Calculated properties

Compound, Space group, Case, Method, Remark, Result
TaVN, #164, keeping the TaNbN lattice, DFT (r2SCAN), -, mean density of states in a window of roughly ±0.2 eV centred on E_F 0.628 states/eV per atom; direction-averaged ω_p 4.469 eV; basal-plane Drude plasma energy ħω_p 4.439 eV; unscreened plasma frequency along c 4.528 eV; direction-averaged ρλ 11.55 10⁻¹⁶ Ω m²; basal-plane ρλ 11.18 10⁻¹⁶ Ω m²
Hf2CuAl, #38, -, DFT-PBEsol, -, mean density of states in a window of roughly ±0.2 eV centred on E_F 1.037 states/eV per atom; average Fermi velocity 2.670 10⁵ m/s; Hill-averaged shear modulus G_H 63.47 GPa; VRH Young's modulus 163.1 GPa; direction-averaged ω_p 3.955 eV; direction-averaged ρλ 11.61 10⁻¹⁶ Ω m²
Hf3S2SeTe3, #146, -1% (0001) biaxial strain, HSE06+D3(BJ), -, mean density of states in a window of roughly ±0.2 eV centred on E_F 0.081 states/eV per atom; strain energy 2.028 meV per atom; mean in-plane stress σ_∥ (positive = tensile) -1.218 GPa
YO2, #2, -, DFT-PBEsol, -, mean density of states in a window of roughly ±0.2 eV centred on E_F 0.467 states/eV per atom
CuTa2Sb3, P-4m2, on the lattice of CuZr2Sb3, DFT-PBEsol, -, mean density of states in a window of roughly ±0.2 eV centred on E_F 0.600 states/eV per atom
Sr2Al3Ge, #25, -, AM05, -, mean density of states in a window of roughly ±0.2 eV centred on E_F 0.414 states/eV per atom
NbGa, Cmcm, "-1.5% biaxial strain in the (010) plane, other dimensions held", DFT (LDA), "doubtful: the average over energy may be far from the value at the Fermi level itself, and can even change the other way", mean density of states in a window of roughly ±0.2 eV centred on E_F 0.251 states/eV per atom
CaLa2Ir, #160, under 4 GPa, DFT (r2SCAN), -, mean density of states in a window of roughly ±0.2 eV centred on E_F 1.066 states/eV per atom; average Fermi velocity 2.974 10⁵ m/s